outward hopping of atomic N at the Ru(101̄1) facet (weakest-bound N_ads of 7 per cell (10.6 atoms nm⁻²), starting 2.15–4.3 Å below the surface and ending in the first 2.15 Å below it, both at minimum-energy sites, coadsorbates staying on the surface) was studied in r2SCAN+rVV10 on rescaled rev-vdW-DF2 geometries (remark: not checked against measurements), where its overall electronic energy barrier (w/o ZPVE) equals 0.75 eV. Within DD-r2SCAN, the Au_Si-In_Si complex in diamond cubic Si in Fd3̄m, cubic (lowest-energy configuration for each charge state) is found to have a lowest diagonal component of the elastic dipole tensor in its principal axes, for charge state +1 and a Fermi level at the valence band edge (positive if it swells the crystal) of 3.4 eV, an intermediate principal double-force moment of the defect (elastic dipole, positive = expansive), charge +1, Fermi level at the top of the valence band of 7.1 eV and a P_max(q = +1, EF = E_VBM), largest eigenvalue of the elastic dipole tensor (positive = expansion) of 15.2 eV.